{"formula": "short-circuited Mo(110)/wurtzite Al0.67Sc0.33N(0001)/Mo(110) capacitor", "case": "8 cation planes thick, ordered alloy with zigzag chains of the rarer cation, bcc Mo strained to fit the film, abrupt single-domain model, with Sc in place of all the outermost cations at its top interface, polarized away from the top interface", "xc": "LDA on r2SCAN+rVV10 geometries", "remark": "the same calculation in HSE06 missed its lab check; carriers spilled into the film in r2SCAN+rVV10, so barriers and fields reflect a pinned band edge, not the interface", "Schottky barrier for electrons Φ_Bn (P away from the contact) [eV]": -0.46, "electron barrier height for polarization directed toward the interface [eV]": 1.29, "depth of the valence-band maximum below the electrode Fermi level (P away from the interface) [eV]": 3.40, "hole Schottky barrier height with polarization pointing toward the interface [eV]": 1.65}
{"formula": "shorted MIM capacitor with a wurtzite GaN(0001) layer and SrNbO3(001) electrodes (NbO2 termination)", "case": "8 cation planes thick, cubic perovskite SrNbO3 strained to fit the film, single domain", "xc": "PBEsol on r2SCAN+rVV10 geometries", "remark": "the same calculation in HSE06 missed its lab check; an interface reacted; sensitive to the k-mesh; in GaN, electron barriers came out too high and hole barriers too low", "Schottky barrier for electrons Φ_Bn (P away from the contact) [eV]": 0.56, "electron barrier height for polarization directed toward the interface [eV]": 0.76, "depth of the valence-band maximum below the electrode Fermi level (P away from the interface) [eV]": 1.35, "hole Schottky barrier height with polarization pointing toward the interface [eV]": 1.15}
{"formula": "ferroelectric o-phase (Pca21) Hf0.5Zr0.5O2 (001) layer between two grounded O-terminated IrO2 (100) contacts", "case": "8 cation planes thick, ordered alloy, rutile IrO2 strained to fit the film, abrupt single-domain model, polarization counted from cubic fluorite, with 1/2 N added for each outermost cation at its top interface, polarized away from the top interface", "xc": "HSE06 band edges on the r2SCAN+rVV10 line-up", "remark": "this method missed its lab check; an electrode reconstructed", "Schottky barrier for electrons Φ_Bn (P away from the contact) [eV]": 3.39, "electron barrier height for polarization directed toward the interface [eV]": 2.03, "depth of the valence-band maximum below the electrode Fermi level (P away from the interface) [eV]": 2.33, "hole Schottky barrier height with polarization pointing toward the interface [eV]": 3.70}
{"formula": "ferroelectric o-phase (Pca21) Hf0.5Zr0.5O2 (001) layer between two grounded N-terminated WN (0001) contacts", "case": "8 cation planes thick, ordered alloy, NiAs-type WN strained to fit the film, abrupt single-domain model, polarization counted from cubic fluorite", "xc": "HSE06 band edges on the r2SCAN+rVV10 line-up", "remark": "this method missed its lab check; the electrode is strained by up to 7.2%; the relaxation didn't fully converge; an electrode reconstructed", "Schottky barrier for electrons Φ_Bn (P away from the contact) [eV]": 1.61, "hole Schottky barrier height with polarization pointing toward the interface [eV]": 2.25}
{"formula": "metal-ferroelectric-metal stack of (001)-oriented P4mm PbTiO3 and Ir(001) electrodes at zero bias", "case": "16 cation planes thick, ending in TiO2 below and PbO above, fcc Ir strained to fit the film, abrupt single-domain model, polarized toward the top interface", "xc": "HSE06 band edges on the r2SCAN+rVV10 line-up", "remark": "this method missed its lab check", "Schottky barrier for electrons Φ_Bn (P away from the contact) [eV]": 1.20, "electron barrier height for polarization directed toward the interface [eV]": 1.47, "depth of the valence-band maximum below the electrode Fermi level (P away from the interface) [eV]": 1.76, "hole Schottky barrier height with polarization pointing toward the interface [eV]": 1.49}
{"formula": "short-circuited Pt(111)/wurtzite AlN(0001)/Pt(111) capacitor", "case": "8 cation planes thick, fcc Pt strained to fit the film, single domain, with 1/3 F added for each outermost cation at its top interface, polarized toward the top interface", "xc": "HSE06 band edges on the r2SCAN+rVV10 line-up", "remark": "this method missed its lab check; an electrode reconstructed", "Schottky barrier for electrons Φ_Bn (P away from the contact) [eV]": 3.54, "electron barrier height for polarization directed toward the interface [eV]": 2.94, "depth of the valence-band maximum below the electrode Fermi level (P away from the interface) [eV]": 2.11, "hole Schottky barrier height with polarization pointing toward the interface [eV]": 2.71}
{"formula": "Ag/o-Hf0.5Zr0.5O2/Ag stack in short circuit ((001)-oriented Pca2_1 film, (110)-oriented metal)", "case": "8 cation planes thick, ordered alloy, fcc Ag strained to fit the film, abrupt single-domain model, polarization counted from cubic fluorite", "xc": "TASK on r2SCAN+rVV10 geometries", "remark": "the same calculation in HSE06 missed its lab check; the electrode is strained by up to 6.8%; an electrode reconstructed", "Schottky barrier for electrons Φ_Bn (P away from the contact) [eV]": 3.07, "electron barrier height for polarization directed toward the interface [eV]": 2.57, "depth of the valence-band maximum below the electrode Fermi level (P away from the interface) [eV]": 2.30, "hole Schottky barrier height with polarization pointing toward the interface [eV]": 2.80}
{"formula": "Mo/o-HfO2/Mo stack in short circuit ((001)-oriented Pca2_1 film, (110)-oriented metal)", "case": "8 cation planes thick, bcc Mo strained to fit the film, abrupt single-domain model, polarization counted from cubic fluorite, with 1 O added for each outermost cation at its top interface, polarized away from the top interface", "xc": "PBEsol with a finer k-mesh on r2SCAN+rVV10 geometries", "remark": "the same calculation in HSE06 missed its lab check", "Schottky barrier for electrons Φ_Bn (P away from the contact) [eV]": 1.98, "electron barrier height for polarization directed toward the interface [eV]": 2.06, "depth of the valence-band maximum below the electrode Fermi level (P away from the interface) [eV]": 2.40, "hole Schottky barrier height with polarization pointing toward the interface [eV]": 2.31}
{"formula": "(001)-oriented ferroelectric KNbO3 film (P4mm) sandwiched between short-circuited rhodium-terminated RhAl(001) electrodes", "case": "16 cation planes thick, ending in NbO2 below and KO above, CsCl-type RhAl strained to fit the film, abrupt single-domain model, polarized toward the top interface, reached by spontaneous reversal from the opposite polarity", "xc": "PBEsol on r2SCAN+rVV10 geometries", "remark": "the same calculation in HSE06 missed its lab check; the electrode is strained by up to 5.6%; sensitive to the k-mesh; carriers spilled into the film in r2SCAN+rVV10, so barriers and fields reflect a pinned band edge, not the interface", "Schottky barrier for electrons Φ_Bn (P away from the contact) [eV]": -0.08, "electron barrier height for polarization directed toward the interface [eV]": -0.23, "depth of the valence-band maximum below the electrode Fermi level (P away from the interface) [eV]": 1.63, "hole Schottky barrier height with polarization pointing toward the interface [eV]": 1.78}
{"formula": "slab of Pca2_1 Hf0.5Zr0.5O2(111) in contact on both sides with the (111) surface of short-circuited iridium electrodes", "case": "6 cation planes thick, ordered alloy, fcc Ir strained to fit the film, abrupt single-domain model, polarization counted from cubic fluorite, with 1/2 O removed for each outermost cation at its top interface, polarized toward the top interface", "xc": "HSE06 band edges on the r2SCAN+rVV10 line-up", "remark": "this method missed its lab check", "Schottky barrier for electrons Φ_Bn (P away from the contact) [eV]": 2.49, "electron barrier height for polarization directed toward the interface [eV]": 2.39, "depth of the valence-band maximum below the electrode Fermi level (P away from the interface) [eV]": 3.24, "hole Schottky barrier height with polarization pointing toward the interface [eV]": 3.34}
{"formula": "shorted capacitor of tetragonal (P4mm) BaTiO3 (001) between Ru(0001) electrodes", "case": "11 cation planes thick, ending in BaO, hcp Ru strained to fit the film, single domain", "xc": "r2SCAN+rVV10", "remark": "the same calculation in HSE06 missed its lab check; an interface reacted", "Schottky barrier for electrons Φ_Bn (P away from the contact) [eV]": 0.54, "electron barrier height for polarization directed toward the interface [eV]": 0.72, "depth of the valence-band maximum below the electrode Fermi level (P away from the interface) [eV]": 1.69, "hole Schottky barrier height with polarization pointing toward the interface [eV]": 1.51}
{"formula": "Mo/o-Hf0.5Zr0.5O2/Mo stack in short circuit ((001)-oriented Pca2_1 film, (110)-oriented metal)", "case": "8 cation planes thick, ordered alloy, bcc Mo strained to fit the film, abrupt single-domain model, polarization counted from cubic fluorite, with V in place of all the outermost cations and 1/2 O added for each outermost cation at its top interface, polarized toward the top interface", "xc": "LDA on r2SCAN+rVV10 geometries", "remark": "the same calculation in HSE06 missed its lab check; sensitive to spin", "Schottky barrier for electrons Φ_Bn (P away from the contact) [eV]": 1.37, "electron barrier height for polarization directed toward the interface [eV]": 1.97, "depth of the valence-band maximum below the electrode Fermi level (P away from the interface) [eV]": 2.64, "hole Schottky barrier height with polarization pointing toward the interface [eV]": 2.03}
{"formula": "ferroelectric o-phase (Pca21) Hf0.5Zr0.5O2 (001) layer between two grounded Ta-terminated TaN (111) contacts", "case": "8 cation planes thick, ordered alloy, rock-salt TaN strained to fit the film, abrupt single-domain model, polarization counted from cubic fluorite, with 1/2 F added for each outermost cation at its top interface, polarized toward the top interface", "xc": "TASK on r2SCAN+rVV10 geometries", "remark": "the same calculation in HSE06 missed its lab check; an electrode reconstructed", "Schottky barrier for electrons Φ_Bn (P away from the contact) [eV]": 1.29, "electron barrier height for polarization directed toward the interface [eV]": 0.92, "depth of the valence-band maximum below the electrode Fermi level (P away from the interface) [eV]": 4.07, "hole Schottky barrier height with polarization pointing toward the interface [eV]": 4.43}
{"formula": "ferroelectric o-phase (Pca21) Hf0.5Zr0.5O2 (001) layer between two grounded Ti-terminated TiN (111) contacts", "case": "8 cation planes thick, ordered alloy, rock-salt TiN strained to fit the film, abrupt single-domain model, polarization counted from cubic fluorite, with La in place of all the outermost cations and 1/2 O removed for each outermost cation at its top interface, polarized away from the top interface", "xc": "spin-polarized r2SCAN+rVV10 on geometries relaxed without spin", "remark": "the same calculation in HSE06 missed its lab check; the film became distorted at an interface", "Schottky barrier for electrons Φ_Bn (P away from the contact) [eV]": 1.79, "electron barrier height for polarization directed toward the interface [eV]": 0.33, "depth of the valence-band maximum below the electrode Fermi level (P away from the interface) [eV]": 2.80, "hole Schottky barrier height with polarization pointing toward the interface [eV]": 4.26}
{"formula": "short-circuited RhAl(110)/wurtzite ZnO(0001)/RhAl(110) capacitor", "case": "8 cation planes thick, CsCl-type RhAl strained to fit the film, abrupt single-domain model", "xc": "PBEsol on r2SCAN+rVV10 geometries", "remark": "the same calculation in HSE06 missed its lab check; the electrode is strained by up to 6.0%; carriers spilled into the film in r2SCAN+rVV10, so barriers and fields reflect a pinned band edge, not the interface", "Schottky barrier for electrons Φ_Bn (P away from the contact) [eV]": -1.07, "electron barrier height for polarization directed toward the interface [eV]": -0.06, "depth of the valence-band maximum below the electrode Fermi level (P away from the interface) [eV]": 1.78, "hole Schottky barrier height with polarization pointing toward the interface [eV]": 0.76}
{"formula": "ferroelectric o-phase (Pca21) ZrO2 (001) layer between two grounded Ti-terminated TiN (111) contacts", "case": "8 cation planes thick, rock-salt TiN strained to fit the film, abrupt single-domain model, polarization counted from cubic fluorite, with 1/2 O removed for each outermost cation at its top interface, polarized away from the top interface", "xc": "HSE06 band edges on the r2SCAN+rVV10 line-up", "remark": "this method missed its lab check", "Schottky barrier for electrons Φ_Bn (P away from the contact) [eV]": 1.24, "electron barrier height for polarization directed toward the interface [eV]": 1.01, "depth of the valence-band maximum below the electrode Fermi level (P away from the interface) [eV]": 4.34, "hole Schottky barrier height with polarization pointing toward the interface [eV]": 4.58}
{"formula": "slab of Pca2_1 Hf0.5Zr0.5O2(111) in contact on both sides with the (111) surface of short-circuited rhodium electrodes", "case": "6 cation planes thick, ordered alloy, fcc Rh strained to fit the film, abrupt single-domain model, polarization counted from cubic fluorite, with 1/2 F added for each outermost cation at its top interface, polarized away from the top interface", "xc": "r2SCAN+rVV10", "remark": "the same calculation in HSE06 missed its lab check", "Schottky barrier for electrons Φ_Bn (P away from the contact) [eV]": 2.10, "electron barrier height for polarization directed toward the interface [eV]": 2.19, "depth of the valence-band maximum below the electrode Fermi level (P away from the interface) [eV]": 2.51, "hole Schottky barrier height with polarization pointing toward the interface [eV]": 2.42}
{"formula": "shorted MIM capacitor with Pt(110) electrodes and a tetragonal (P42/nmc) ZrO2(100) dielectric", "case": "8 cation planes thick, clamped to the polar phase's lattice, pseudocubic indices, fourfold axis in the plane along the polar phase's long axis, fcc Pt strained to fit the film, abrupt single-domain model", "xc": "PBEsol with a finer k-mesh on r2SCAN+rVV10 geometries", "remark": "the same calculation in HSE06 missed its lab check; the electrode is strained by up to 5.3%; an electrode reconstructed", "n-type Schottky barrier height Φ_Bn (mean of the two interfaces) [eV]": 1.65, "hole barrier height averaged over both interfaces [eV]": 2.35}
{"formula": "(001)-oriented ferroelectric PbTiO3 film (P4mm) sandwiched between short-circuited VN(001) electrodes", "case": "16 cation planes thick, ending in TiO2 below and PbO above, rock-salt VN strained to fit the film, abrupt single-domain model, polarized away from the top interface", "xc": "HSE06 band edges on the r2SCAN+rVV10 line-up", "remark": "this method missed its lab check; the electrode is strained by up to 5.3%; sensitive to the k-mesh; carriers spilled into the film in r2SCAN+rVV10, so barriers and fields reflect a pinned band edge, not the interface", "Schottky barrier for electrons Φ_Bn (P away from the contact) [eV]": 0.31, "electron barrier height for polarization directed toward the interface [eV]": 0.25, "depth of the valence-band maximum below the electrode Fermi level (P away from the interface) [eV]": 2.60, "hole Schottky barrier height with polarization pointing toward the interface [eV]": 2.66}
{"formula": "Pca2_1 Hf0.5Zr0.5O2(001) ferroelectric capacitor with RuAl(110) top and bottom electrodes in short circuit", "case": "8 cation planes thick, ordered alloy, CsCl-type RuAl strained to fit the film, abrupt single-domain model, polarization counted from cubic fluorite, with 1/2 F added for each outermost cation at its top interface, polarized toward the top interface", "xc": "HSE06 band edges on the r2SCAN+rVV10 line-up", "remark": "this method missed its lab check", "Schottky barrier for electrons Φ_Bn (P away from the contact) [eV]": 2.12, "electron barrier height for polarization directed toward the interface [eV]": 2.60, "depth of the valence-band maximum below the electrode Fermi level (P away from the interface) [eV]": 3.65, "hole Schottky barrier height with polarization pointing toward the interface [eV]": 3.16}
{"formula": "shorted capacitor with a tetragonal PbTiO3 (001) ferroelectric layer (P4mm) on SrRuO3(001) with SrO termination and under Al(001)", "case": "17 cation planes thick, ending in TiO2, cubic perovskite SrRuO3 and fcc Al strained to fit the film, abrupt single-domain model, polarized away from the top interface", "xc": "PBEsol on r2SCAN+rVV10 geometries", "remark": "the same calculation in HSE06 missed its lab check; an electrode reconstructed; carriers spilled into the film in r2SCAN+rVV10, so barriers and fields reflect a pinned band edge, not the interface", "Schottky barrier for electrons Φ_Bn (P away from the contact) [eV]": -0.13, "electron barrier height for polarization directed toward the interface [eV]": -0.18, "depth of the valence-band maximum below the electrode Fermi level (P away from the interface) [eV]": 1.78, "hole Schottky barrier height with polarization pointing toward the interface [eV]": 1.84}
{"formula": "Cu/o-Hf0.5Zr0.5O2/Cu stack in short circuit ((001)-oriented Pca2_1 film, (111)-oriented metal)", "case": "8 cation planes thick, ordered alloy, fcc Cu strained to fit the film, abrupt single-domain model, polarization counted from cubic fluorite", "xc": "LDA on r2SCAN+rVV10 geometries", "remark": "the same calculation in HSE06 missed its lab check", "electron barrier height for polarization directed toward the interface [eV]": 2.36, "hole Schottky barrier height with polarization pointing toward the interface [eV]": 1.64}
{"formula": "short-circuited ZrN(111)/ZnO(0001)/ZrN(111) capacitor with a wurtzite film and N-terminated electrodes", "case": "8 cation planes thick, rock-salt ZrN strained to fit the film, abrupt single-domain model", "xc": "LDA on r2SCAN+rVV10 geometries", "remark": "the same calculation in HSE06 missed its lab check; carriers spilled into the film in r2SCAN+rVV10, so barriers and fields reflect a pinned band edge, not the interface", "Schottky barrier for electrons Φ_Bn (P away from the contact) [eV]": 0.95, "electron barrier height for polarization directed toward the interface [eV]": -0.25, "depth of the valence-band maximum below the electrode Fermi level (P away from the interface) [eV]": -0.18, "hole Schottky barrier height with polarization pointing toward the interface [eV]": 1.02}
{"formula": "short-circuited TiN(111)/AlN(0001)/TiN(111) capacitor with a wurtzite film and Ti-terminated electrodes", "case": "8 cation planes thick, rock-salt TiN strained to fit the film, abrupt single-domain model, with 1/3 N removed for each outermost cation at its top interface, polarized away from the top interface", "xc": "HSE06 band edges on the r2SCAN+rVV10 line-up", "remark": "this method missed its lab check", "Schottky barrier for electrons Φ_Bn (P away from the contact) [eV]": 1.30, "electron barrier height for polarization directed toward the interface [eV]": 2.58, "depth of the valence-band maximum below the electrode Fermi level (P away from the interface) [eV]": 4.40, "hole Schottky barrier height with polarization pointing toward the interface [eV]": 3.13}